{"formula": "Al2TeSe", "case": "sheet", "xc": "r²SCAN", "conduction band minimum below the vacuum level [eV]": 3.62}
{"formula": "TiSeS", "sg": "No. 164", "case": "Bi_{Se}, 12.5% Bi", "xc": "LDA", "average DOS within approximately ±0.4 eV of the Fermi level [states/eV per atom]": 0.402}
{"formula": "NbBaS3", "sg": "No. 194", "case": "Bi_{Nb}, 1 in 6", "xc": "r2SCAN+SOC", "remark": "doubtful: it includes the strain energy of another functional's geometry", "energy of substitution [eV]": 3.47}
{"formula": "cotunnite (PbCl2)", "sg": "Pnma", "case": "In substituting for Pb, 1 in 8", "xc": "mBJ", "total spin moment per cell [μ_B]": 1, "largest local magnetic moment (spin contribution) [μ_B]": 0.545}